We ran HSE06-D3(BJ)//r2SCAN+rVV10 on the etch step (*O)2Si(OH)2 + H2O(g) + H2O(g) → (*O)Si(OH)3 + *OH + H2O(g) (H2O breaking the Si-O back bond, with a second H2O as the proton's relay; once the site has reacted with 1 H2O) on amorphous SiO2 surface with 1.4 free OH/nm² (scission of the 1.61 Å bond at the Si with starting Si-O bonds of 1.61, 1.63, 1.63 and 1.64 Å, in-plane cell area 1.45 nm²) (remark: one patch of a glass that a learned potential made; one site of one small amorphous model; the surface is metastable, as it has a lower form) and found that its calculated gap of the thin slab with its surface states (before the step) is 7.10 eV, its highest occupied level of the slab (before the step, relative to vacuum) is -8.76 eV, its lowest unoccupied level of the slab (before the step, relative to vacuum) is -1.67 eV, its calculated gap of the thin slab with its surface states (after the step, with any gaseous product gone) is 6.91 eV, its highest occupied level of the slab (after the step, with any gaseous product gone, relative to vacuum) is -8.76 eV and its lowest unoccupied level of the slab (after the step, with any gaseous product gone, relative to vacuum) is -1.85 eV.
We ran HSE06 on Al incorporated on the Hf sublattice neighboring Ti incorporated on the Hf sublattice in ferroelectric orthorhombic HfO2 (charge 0, spin 1/2, about C1 symmetry, nucleus: O with 1 Al at 2.01 Å, 2 Hf at 2.05 to 2.17 Å and 1 O at 2.26 Å, 2.26 Å from the atom with the most spin) (remark: a lower, rearranged state exists; the electron may be partly the host's own) and found that its isotropic ¹⁷O hyperfine coupling a is -57.3 MHz, its axial ¹⁷O hyperfine coupling b (A∥ = a + 2b) is -38.1 MHz, its quadrupole coupling eQVzz/h of ¹⁷O is -2.61 MHz, its field-gradient asymmetry η is 0.47, its net spin on the atom (in its Voronoi cell) is 0.227 electrons and its net s spin on the atom (in its PAW sphere) is 0.008 electrons.